First-principles data

baddeleyite-type HfO2, magnesium substitutional on hafnium (Mg_{Hf}), lowest formation energy configuration for each q by DD-r2SCAN (remark: not checked against measurements) → relaxation volume of the defect with charge 0 0.5 Å³, dE_f/dε for biaxial strain in the (001) plane, tension positive, q = 0 24 meV/%, dE_f/dε (uniaxial stress ∥ [100], tensile ε > 0, q = 0) -40 meV/%